1. TiN(100) with each replaced N exchanged for 2 O, 1.4 per nm², starting from the bare surface, recoil ejection of TiO2 from the surface, 13.15 eV recoil along the outward surface normal applied to TiO₂ as a unit, bridging ligands included, 4 Ti-N and 4 O-Ti surface bonds, Ti 1.65 Å beneath the topmost atom, 0.71 nm² supercell, T = 0 K, single MD trajectory: r²SCAN molecular dynamics restoring force on TiO₂ at 9.37 fs 4.15 eV/Å, restoring force on TiO₂ at 19.65 fs 5.07 eV/Å, restoring force on TiO₂ at 31.22 fs 4.54 eV/Å, restoring force on TiO₂ at 44.32 fs 3.18 eV/Å, restoring force on TiO₂ at 59.04 fs 1.85 eV/Å, restoring force on TiO₂ at 77.97 fs 2.27 eV/Å